Simulation summary

When AlZnHf2 (Pmmm, No. 47) is calculated with PBEsol, the transverse speed of sound in a polycrystal is 2.238 km/s and the elastic Debye temperature is 285.3 K.
We ran MACE-MPA-0 (machine-learned potential) on TiVSi4 (F222, No. 22) (biaxially strained by +3% in the (001) plane, cell otherwise fixed) and found that its energy relative to the unstrained cell is 22.04 meV/atom and its mean in-plane stress, positive in tension is 8.167 GPa.
When C4H6Cl10Sn4 (P-1, No. 2) is calculated with rVV10, the shear modulus (Hill average) is 5.93 GPa, the Young's modulus (Hill average) is 15.40 GPa and the Poisson's ratio (Hill average) is 0.298.
We ran PBEsol on GaMnGe (P4/nmm, No. 129) (-2% equibiaxial strain in (001)) and found that its density of states within about 0.2 eV of the Fermi level is 0.558 states/eV per atom, its spin polarisation near the Fermi level is -52.26 %, its largest spin moment on one atom is 1.736 μB and its mean in-plane stress, positive in tension is -6.000 GPa. As measured, unstrained GaMnGe (Cu2Sb type, P4/nmm) has an ordered moment of 1.66 μB (for Mn, M(I) site).
When Ag5Na7Sb4O16 (P2, No. 3) is calculated with r²SCAN, the volume is 13.1 Å³ per atom.
We ran r²SCAN on Sr3Cd4Si2 (C2/m) and found that its volume is 27.6 Å³ per atom.
When HfSnBr6 (C2/m, No. 12) is calculated with HSE06+D3, the computed band gap is 3.10 eV.
We ran MN12-SX on Y2Ba2O4IBr (P4mm, No. 99) (cell parameters taken from Sr2Y2O4IBr) and found that its computed band gap is 3.71 eV.
When NiV11 (Immm, No. 71) is calculated with r²SCAN, the volume is 12.9 Å³ per atom.
When Ir7Nb5 (Pmm2, No. 25) (+3.6% equibiaxial strain in (001)) is calculated with PBEsol, the computed band gap is 0.00 eV.
We ran HSE06 on TaAl2C2 (C2/m, No. 12) (Immm site ordering) and found that its computed band gap is 0.00 eV.
We ran LDA on Au3Mn2 (I4/mmm, No. 139) (+1% equibiaxial strain in (001)) and found that its density of states within about 0.2 eV of the Fermi level is 0.496 states/eV per atom, its spin polarisation near the Fermi level is -33.41 %, its largest spin moment on one atom is 3.580 μB, its energy relative to the unstrained cell is 1.381 meV/atom and its mean in-plane stress, positive in tension is 1.611 GPa.
When Bi2RuTiO8 (Amm2, No. 38) is calculated with SevenNet-0 (machine-learned potential), the formation energy is -1.55 eV per atom.
When Pt2Ge2TeSe (P21) (+1% uniaxial strain along [010]) is calculated with PET-OMAD-S (machine-learned potential), the energy relative to the unstrained cell is 1.078 meV/atom and the uniaxial stress, positive in tension is 1.788 GPa.
When WSiC2 (R3m) (+1.6% uniaxial strain along [1-100]) is calculated with r²SCAN, the density of states within about 0.2 eV of the Fermi level is 0.388 states/eV per atom, the mean Fermi velocity is 3.478 10⁵ m/s, the energy relative to the unstrained cell is 3.280 meV/atom and the uniaxial stress, positive in tension is 5.755 GPa.
When Ni3Cr (Pmmm, No. 47) (+1.5% equibiaxial strain in (001)) is calculated with PET-OMat-S (machine-learned potential), the energy relative to the unstrained cell is 6.309 meV/atom and the mean in-plane stress, positive in tension is 6.137 GPa.